According to DFT-LDA, Al7Te10 (R32) (-1% biaxial strain in the (10-10) plane) has a calculated min. direct gap of 1.338 eV.